Calculated properties

Cu2Sn2As2PSb (space group P1); HSE06 (remark: doubtful: it includes the strain energy of another functional's geometry); E_mix (ref. Cu2Sn2P3Sb and Cu2Sn2As3Sb, both C2) -1.231 meV atom⁻¹